First-principles data

When AgInAl2Te4 (I-4) is calculated with DFT-PBEsol, the theoretical density is 5.557 g/cm^3, the average nearest-neighbor distance ⟨dNN⟩ is 2.721 Å, the length of lattice vector a is 7.334 Å, the unit-cell edge length c is 8.745 Å and the average distance from the In site to its 4 nearest neighbors is 3.239 Å.
We ran vdW-DF2 on NbW2S6 (Cm) (remark: doubtful: the average over energy may be far from the value at the Fermi level itself, and can even change the other way) and found that its DOS near EF (about ±0.2 eV) is 0.335 states/eV per atom.